First-principles data

Within r2SCAN+rVV10, non-crystalline Hf<sub>0.76</sub>Si<sub>0.17</sub>Al<sub>0.07</sub>O<sub>x</sub>N<sub>y</sub> (N/(N+O) = 0.5) (remark: a learned potential made the glass) is found to have a mass per unit volume of 8.602 g/cm^3, an elastic modulus of 169 GPa, an average number of nearest neighbors per cation of 5.51, an average bond distance of 2.071 angstrom and a per-atom formation energy of -2.53 eV/atom.

a-B<sub>18</sub>Co<sub>58</sub>Ni<sub>24</sub> was studied in r2SCAN (remark: a learned potential made the glass), where its mass per unit volume equals 8.433 g/cm^3, its mean coordination number equals 12.1, its average bond distance equals 2.403 angstrom and its per-atom formation energy equals 0.0355 eV/atom.

amorphous Fe38Co27B24Sc11 was studied in r2SCAN (remark: a learned potential made the glass), where its mass per unit volume equals 6.693 g/cm^3, its mean coordination number equals 11.9, its average bond distance equals 2.492 angstrom and its per-atom formation energy equals -0.0742 eV/atom.

Within r2SCAN+rVV10, amorphous Si78Al22 oxynitride with 50% N (remark: a learned potential made the glass) is found to have a mass per unit volume of 2.848 g/cm^3, an elastic modulus of 163 GPa, an average number of nearest neighbors per cation of 4.05, an average bond distance of 1.733 angstrom and a per-atom formation energy of -1.95 eV/atom.

Within r2SCAN, a-Co<sub>63</sub>Fe<sub>11</sub>Y<sub>12</sub>Zr<sub>14</sub> (remark: a learned potential made the glass) is found to have a mass per unit volume of 7.480 g/cm^3, an average bond distance of 2.739 angstrom and a per-atom formation energy of -0.00934 eV/atom.

Within r2SCAN+rVV10, non-crystalline Sb<sub>40</sub>Se<sub>48</sub>Te<sub>12</sub> (remark: a learned potential made the glass) is found to have a mass per unit volume of 5.347 g/cm^3, an elastic modulus of 19.5 GPa, a mean coordination number of 2.61, an average bond distance of 2.704 angstrom and a per-atom formation energy of -0.157 eV/atom.

Within a learned potential, non-crystalline As<sub>27</sub>Ge<sub>18</sub>S<sub>55</sub> is found to have a density (d) of 2.951 g/cm^3, a number density of 34.89 atoms/nm³ and a mean coordination number of 2.633.

non-crystalline Se<sub>0.5</sub>Sb<sub>0.3</sub>In<sub>0.1</sub>Te<sub>0.1</sub> was studied in r2SCAN+rVV10 (remark: a learned potential made the glass), where its mass per unit volume equals 5.376 g/cm^3, its elastic modulus equals 20.8 GPa, its mean coordination number equals 2.86, its average bond distance equals 2.704 angstrom and its per-atom formation energy equals -0.250 eV/atom.

amorphous P10As5Te50S35 was studied in r2SCAN+rVV10 (remark: a learned potential made the glass), where its mass per unit volume equals 4.366 g/cm^3, its elastic modulus equals 17.5 GPa, its mean coordination number equals 2.27, its average bond distance equals 2.488 angstrom and its per-atom formation energy equals 0.0202 eV/atom.

Within r2SCAN+rVV10, non-crystalline Ti<sub>0.51</sub>Pb<sub>0.4</sub>Nb<sub>0.09</sub>O<sub>1.645</sub> (remark: a learned potential made the glass) is found to have a mass per unit volume of 6.080 g/cm^3, an elastic modulus of 59.7 GPa, an average number of nearest neighbors per cation of 5.61, an average bond distance of 2.193 angstrom and a per-atom formation energy of -2.66 eV/atom.

Within r2SCAN+rVV10, non-crystalline Sb<sub>5</sub>Se<sub>95</sub> (remark: a learned potential made the glass) is found to have a mass per unit volume of 4.295 g/cm^3, an elastic modulus of 11.7 GPa, a mean coordination number of 2.07, an average bond distance of 2.402 angstrom and a per-atom formation energy of 0.0658 eV/atom.

Within r2SCAN+rVV10, non-crystalline Ge<sub>9</sub>Se<sub>55</sub>Te<sub>36</sub> (remark: a learned potential made the glass) is found to have a mass per unit volume of 4.885 g/cm^3, an elastic modulus of 15.6 GPa, a mean coordination number of 2.25, an average bond distance of 2.529 angstrom and a per-atom formation energy of 0.0219 eV/atom.

amorphous Zn59Si21W20 oxide was studied in r2SCAN+rVV10 (remark: a learned potential made the glass), where its mass per unit volume equals 5.200 g/cm^3, its elastic modulus equals 69.9 GPa, its average number of nearest neighbors per cation equals 4.37, its average bond distance equals 1.881 angstrom and its per-atom formation energy equals -2.13 eV/atom.

non-crystalline Bi<sub>0.61</sub>Pb<sub>0.29</sub>Ti<sub>0.1</sub>O<sub>1.405</sub> was studied in r2SCAN+rVV10 (remark: a learned potential made the glass), where its mass per unit volume equals 7.887 g/cm^3, its elastic modulus equals 36.8 GPa, its average number of nearest neighbors per cation equals 4.62, its average bond distance equals 2.236 angstrom and its per-atom formation energy equals -1.51 eV/atom.

a-Fe<sub>5</sub>Ir<sub>37</sub>W<sub>58</sub> was studied in r2SCAN (remark: a learned potential made the glass), where its mass per unit volume equals 19.26 g/cm^3, its mean coordination number equals 12.2, its average bond distance equals 2.799 angstrom and its per-atom formation energy equals 0.124 eV/atom.

Within r2SCAN+rVV10, non-crystalline As<sub>5</sub>Ge<sub>16</sub>Sb<sub>20</sub>Se<sub>59</sub> (remark: a learned potential made the glass) is found to have a mass per unit volume of 4.678 g/cm^3, an elastic modulus of 16.3 GPa, a mean coordination number of 2.60, an average bond distance of 2.510 angstrom and a per-atom formation energy of -0.171 eV/atom.